MoN (Pnma, #62), solute V atoms, rich limits set by the pure elements or spontaneous vacancies, ignoring other compounds by PBEsol on r2SCAN geometries (remark: not checked against measurements; the perfect host can distort, which makes this less sure; this route is in doubt) -> activation energy for interstitial diffusion at equilibrium under Mo-rich conditions, referenced to the most stable site 9.10 eV, activation energy for interstitial diffusion at equilibrium under N-rich conditions, referenced to the most stable site 10.17 eV
gas-phase proton-transfer reaction MoCl$_{3}$I$_{2}$ + HI → MoCl$_{2}$I$_{3}$ + HCl by PW6B95-D3(BJ)//ωB97X-D3(BJ) (remark: the same calculation in ωB97M-V missed its lab check on transition metals' reaction enthalpies) -> ΔH$_{r}$(T = 298 K) -8.6 kJ/mol
aqueous hydrolysis of the silicon model compound SiH$_{2}$(SiH$_{3}$)-SiH$_{3}$ at the Si-Si bond, 6 further explicit waters, in pure water, direct path with no adduct by r2SCAN-D4/SMD//B3LYP-D4 (remark: this method missed its lab check) -> G$_{rel}$ of the reactant complex (RC) at 25 °C, with the infinitely separated reactants set to zero 23.6 kJ/mol, relative Gibbs energy of transition state 1 with respect to the separated reactants, Si-O bond forming, Si-Si bond breaking and 2 H transfers, at 25 °C 115.3 kJ/mol, Gibbs free energy change from the separated reactants to the bond-cleaved intermediate bearing a new group on the central atom at 25 °C 102.8 kJ/mol, ΔG(separated reactants → product complex) at 25 °C -33.7 kJ/mol
the reaction Ir(acac)3* + O* → Ir(CH3C(O)CC(CH3)O)(acac)2* + OH* on Ir(211) precovered with 5.5 O per nm², 1.82 nm² cell, acac: acetylacetonate by optB88-vdW//rev-vdW-DF2 (remark: the same calculation in rev-vdW-DF2 missed its lab check on clean surfaces' barriers; the layer rearranges into a higher form than its reference, and a lower one may exist; the search may have missed a lower arrangement of the layer) -> activation energy relative to the separately adsorbed reactants 1.01 eV